Computed values

At the rev-vdW-DF2 level, oxygen adatom on chlorine-precovered iridium (111) (7.8 × 10¹⁴ Cl atoms/cm²) (1.03 nm² cell) (remark: this method missed its lab check on clean surfaces; the layer rearranges into a higher form than its reference, and a lower one may exist; the search may have missed a lower arrangement of the layer) shows an E$_{form}$ using H$_2$O gas and H$_2$ gas as references of 1.35 eV and a change in adsorbate binding energy from the clean surface (positive = weakened, negative = strengthened) of 0.90 eV.
At the r2SCAN+rVV10 level, the etch step SOCl2(g) → Cl (on 2 La) + SOCl (on 1 La and 1 O), with the surface's La-O formed (SOCl2 breaking its S-Cl bond) on bare hexagonal La2O3(0001) (1.20 nm² cell) shows a highest occupied level of the slab relative to the vacuum level before reaction of -5.80 eV, a slab conduction band minimum (CBM) including surface states, relative to vacuum, before reaction of -1.34 eV and a dipole change Δμ per cell along the outward surface normal (adsorbed-product state minus starting surface) of -0.64 e Å.
According to HSE06 ΔSCF, an O atom (bonded to 3 Hf at 2.00 to 2.12 Å; 2.6 Å from the defect's centre; 3.8 Å into the amorphous HfO2 from the interface) at an O vacancy (charge 0; 3.2 Å into the amorphous HfO2 from the interface) in a stack of (001)Si/HfO$_2$ structure (remark: atoms' shifts narrowly missed their lab check; one small model of the interface) has a defect-induced shift in the O 1s binding energy of the same atom of -0.04 eV.
At the PBEsol ΔSCF on r2SCAN+rVV10 geometries level, a Mo atom (in ClMoO2; bonded to 2 O and Cl, and to 2 O of the surface) of reacted MoO2Cl2 (split into ClMoO2 (on O and Zr) and Cl (on Zr)) on bare, unpassivated (001) surface of the monoclinic polymorph of ZrO$_2$ (coverage 0.93 per nm²) (remark: not checked against measurements; the surface is metastable, as it has a lower form; other products may be lower; less sure, as electrons probably drifted into a level that the hole pulls down; less sure for a transition metal in a compound) shows a ΔBE(Mo 3d5/2) vs. Mo bonded to 2 O and 2 Cl in MoO$_2$Cl$_2$(g) of -1.36 eV.